Formula & Space group & Theory & Formation energy from the elements [eV/atom] \\
\hline
MoTaN2 & P-6m2 & MACE-MPA-0 (machine-learned potential) & -0.60 \\
Ti2CrN3 & P-3m1 & PET-OMat-S (machine-learned potential) & -1.33 \\